Simulation summary

WC gives the (010) surface of Cd4HgS5 in Imm2 (10.3 Å film) a theoretical minimum direct band gap of 1.358 eV.

HSE06+D3(BJ) predicts that Bi5SbSe3Te6 in Cm has a theoretical minimum direct band gap of 0.673 eV and a harmonic mean of the directional hole effective masses of 0.246 mₑ.

HSEsol gives a two-dimensional structure of BiSbSe3 in Pmn21 (2-layer stack) a theoretical minimum direct band gap of 1.418 eV and a harmonic mean of the directional hole effective masses of 0.657 mₑ.

HSE06 hybrid DFT predicts that the (100) facet of SrHN in I4mm (9.4 Å slab) has a theoretical minimum direct band gap of 1.128 eV.

HISS predicts that the (11-20) facet of CdHg2Zn2Se5 in R3m (4.2 Å slab) has a theoretical minimum direct band gap of 2.828 eV.

HSE06 hybrid DFT predicts that the (110) facet of CuBiSF2 in Cmcm (14.7 Å slab) has a theoretical minimum direct band gap of 3.461 eV.

HSE12 gives the (100) facet of BaMgY2O5 in Immm (5.6 Å slab) a theoretical minimum direct band gap of 3.462 eV.

rev-vdW-DF2 predicts that the (101) facet of Rb2TeCl2Br4 in I4/m (12.2 Å slab) has a theoretical minimum direct band gap of 2.360 eV.

DFT (PBEsol) gives MgCd3S2Te2 in Cm a theoretical minimum direct band gap of 0.825 eV.

Measurements on bulk BaZrO3 (cubic perovskite, Pm-3m) find a smallest direct gap of 5.3 eV (Γ-Γ). HSEsol predicts that the (10-10) facet of BaZrO3 in R-3c (6.8 Å slab) has a theoretical minimum direct band gap of 5.260 eV.

HSE06 hybrid DFT predicts that the (100) facet of Sr2OTe in Cmcm (10.6 Å slab) has a theoretical minimum direct band gap of 1.961 eV.

HSE06 hybrid DFT predicts that the (001) facet of LiAlH4 in I41/a (10.4 Å slab) has a theoretical minimum direct band gap of 5.478 eV.

r2SCAN meta-GGA predicts that the (100) facet of LaVO4 in P4/nbm (8.6 Å slab) has a theoretical minimum direct band gap of 3.268 eV.

HISS predicts that Cs3AuGe4 in Pmmn has a theoretical minimum direct band gap of 1.559 eV.

vdW-DF-cx gives Pb4SnS3Se2 in Cm a theoretical minimum direct band gap of 0.477 eV.

HSE06+D3(BJ) gives a sheet of Cu2TiTe3 in P21/m (1 layer) (remark: doubtful) a theoretical minimum direct band gap of 0.462 eV.

HSE06 hybrid DFT gives the (010) facet of CaZnAs in C2/m (8.4 Å slab) a theoretical minimum direct band gap of 1.209 eV.

HSE06@PBE gives the (10-10) facet of Al2GaB3N6 in P31m (8.6 Å slab) a theoretical minimum direct band gap of 3.909 eV.

r2SCAN meta-GGA predicts that the (11-20) facet of InGa3AsSb3 in R3m (10.8 Å slab) has a theoretical minimum direct band gap of 0.761 eV.

HSE06 hybrid DFT predicts that the (001) surface of Ca2BiF in P4/nmm (8.8 Å film) has a theoretical minimum direct band gap of 1.495 eV.

DFT (PBEsol) gives the (010) surface of RbH2OF in Pnma (4.1 Å film) (remark: doubtful: the cells may differ in a second way, such as a distortion that only some of them made, so their differences needn't come from the stated change) a theoretical minimum direct band gap of 5.049 eV.

HSE06 hybrid DFT gives In2PAs in Pmn21 a theoretical minimum direct band gap of 0.697 eV.

DFT-LDA predicts that the (11-20) facet of CaRu2O6 in P-31m (10.4 Å slab) has a theoretical minimum direct band gap of 0.273 eV.

r2SCAN meta-GGA predicts that the (001) facet of orthorhombic BaSiO3 (18.7 Å slab) has a theoretical minimum direct band gap of 4.791 eV.

DFT (PBEsol) predicts that the (100) surface of GaAl2AsSb2 in I-4m2 (10.6 Å film) has a theoretical minimum direct band gap of 0.700 eV.

HSEsol gives the (10-11) facet of Rb2Sb2Al2O7 in P-3m1 (12.7 Å slab) a theoretical minimum direct band gap of 3.195 eV.

HSE06 hybrid DFT predicts that Hg2Zn3S4Se in Cm has a theoretical minimum direct band gap of 1.637 eV.

HISS predicts that the (100) facet of Fr5AuBr4 in I4/mmm (7.8 Å slab) has a theoretical minimum direct band gap of 2.705 eV.

Experimentally, bulk BaCrO4 (Pnma) has a band gap of 2.6 eV. GW (G0W0 from r2SCAN) predicts that the (100) facet of BaCrO4 in I41/amd (3.9 Å slab) has a theoretical minimum direct band gap of 7.081 eV.

Experimentally, bulk ZnO (hexagonal, P63mc) has a band gap of 3.3 eV. HSE03 gives the (110) facet of rock-salt ZnO in Fm-3m (9.1 Å slab) a theoretical minimum direct band gap of 1.304 eV.

HSE06 hybrid DFT gives the (010) facet of SnZnO2 in Pm (11.9 Å slab) a theoretical minimum direct band gap of 2.111 eV.

HSE06 hybrid DFT predicts that the (100) surface of Al2BP3 in Imm2 (3.6 Å film) has a theoretical minimum direct band gap of 2.724 eV.